Calculated properties

* K3PrTb2Se6 (C2/m): r²SCAN+rVV10 nearest neighbours (Tb–Se) 2.89 Å, nearest neighbours (Pr–Se) 2.98 Å, nearest neighbours (K–Se) 3.24 Å